DFT results

Calculations on Mn on Ga's site next to Zn on Ga's site in wurtzite GaN in P63mc (charge +1, spin 1, about Cs symmetry, nucleus: Mn with 4 N at 1.75 to 1.83 Å, part of the defect and with the most spin) with hybrid DFT (HSE06) (remark: transition-metal guests' couplings missed their lab check; the orbital term is left out, and may be large) yield an isotropic ⁵⁵Mn hyperfine coupling a of -73.4 MHz and an axial ⁵⁵Mn hyperfine coupling b (A∥ = a + 2b) of -14.1 MHz.